Task: estimate the r2SCAN+U result for Cu3Fe4(PO4)6 (P-1).
Answer: log moment slope with log volume 0.04 and hydrostatic bulk modulus 113 GPa

Q: What does DFT (r2SCAN) give for Ti4TaPt5 (P4/mmm)?
A: The log moment slope with log volume is 0.83 and the hydrostatic bulk modulus is 220 GPa.

In experiments on Tb (P63/mmc), the bulk modulus is 39.9 GPa (298 K, isothermal).
Task: estimate the DFT (r2SCAN) result for hcp terbium metal (remark: 4f moments left out).
Answer: log moment slope with log volume 0.87 and hydrostatic bulk modulus 40.7 GPa

Task: estimate the DFT (r2SCAN) result for BaO8P2Rh (C2/m).
Answer: log moment slope with log volume 0.06 and hydrostatic bulk modulus 63.5 GPa

Task: estimate the r2SCAN+U result for CrAsO4 (chromium(III) arsenate) (I4_1md).
Answer: log moment slope with log volume 0.19 and hydrostatic bulk modulus 218 GPa

Q: What does DFT (r2SCAN) give for Ta5VPt2 (P-4m2)?
A: The log moment slope with log volume is 2.44 and the hydrostatic bulk modulus is 233 GPa.

Q: What does DFT (r2SCAN) give for YbCuGe (P63/mmc)?
A: The log moment slope with log volume is -0.98 and the hydrostatic bulk modulus is 60.1 GPa.

Task: estimate the DFT (r2SCAN) result for Ga3MgTi5 (P6_3/mcm).
Answer: log moment slope with log volume 7.04 and hydrostatic bulk modulus 115 GPa